Crystal	System	Functional	Remark	QCC C_Q for Zn-67 [MHz]
low-density non-crystalline InGaZnO$_{4}$ (mass density 5.53 g/cm³)	Zn atom (bonded to 4 O; 3.32 Å from the defect) at an O vacancy holding two H (charge 0; as two H on metals; the missing O was bonded to 1 Ga and 2 Zn; nearest metals Zn at 1.7 Å, Ga at 2.2 Å, Zn at 2.6 Å, Zn at 3.3 Å and Ga at 3.7 Å)	HSE06 on r2SCAN geometries	such values missed their lab check; a learned potential made the glass; includes a lasting rearrangement of the glass	28.7